First-principles data

tetragonal HgGa<sub>2</sub>SnP<sub>4</sub> [I-4] by r2SCAN+rVV10 → donor level depth E<sub>C</sub> − E<sub>D</sub> (hydrogenic model) 5.9 meV, effective Bohr radius of a hydrogenic donor 86.8 angstrom, total (electronic + ionic) dielectric constant ε<sub>0</sub> for screening of a point charge 14.2